DFT results

The (11-22) surface of Y5Si3H (P63/mcm) was studied in r²SCAN, where its surface formation energy equals 1.19 J/m2.